First-principles data

- HfTa3WC5 [Cm], neutral C vacancy (site 3 of 5), 30-atom cell, from the pure elements: rev-vdW-DF2 (remark: doubtful: it includes the strain energy of another functional's geometry) formation enthalpy 0.58 eV
- MgMn3F8 [Immm], neutral F vacancy (site 3 of 3), 24-atom cell, from the pure elements: DFT (r2SCAN) (remark: doubtful: it includes the strain energy of another functional's geometry) formation enthalpy 6.43 eV
- Cs3ScV2O8 [#164], Va_Cs (q = 0) center (12-fold site), relative to the pure elements, supercell of 28 atoms: AM05 (remark: doubtful: it includes the strain energy of another functional's geometry) formation enthalpy 4.06 eV
- Ni4GeSi3 [#6], C_i (q = 0) center, relative to the pure elements, supercell of 32 atoms: PET-OMat-S (machine-learned potential) formation enthalpy 2.76 eV
- In2PAs [P3m1], neutral P-on-In antisite (next to 1 As and 3 P), 36-atom cell, from the pure elements: DFT-PBEsol (remark: doubtful) formation enthalpy 2.12 eV
- Mo6AlSi [#200], Mo_Al (q = 0) center, relative to the pure elements, supercell of 32 atoms: PET-MAD-S 1.6 (machine-learned potential) formation enthalpy 1.84 eV
- rock-salt TaC [Fm-3m], neutral C vacancy, 32-atom cell, C-rich: DFT-PBE formation enthalpy 0.63 eV
- ZrTi3Si4 [#6], Zr_Ti (q = 0) center (site 2 of 3), relative to the pure elements, supercell of 32 atoms: PET-OMat-S (machine-learned potential) formation enthalpy -0.11 eV